Simulation summary

an O vacancy near the interface of Al2O3 on As-terminated In0.5Ga0.5As(001), 5.2 Å into the amorphous Al2O3 from interface 1, the upper As-terminated (001) face of In0.5Ga0.5As against Al2O3; TASK (remark: one site in one model; shallow levels aren't counted; a lower structure may be missing); equilibrium trap charge state with the Fermi level at Ev of In0.5Ga0.5As: 2 e; stable charge state for the Fermi level at the In0.5Ga0.5As conduction band minimum: 0.00 e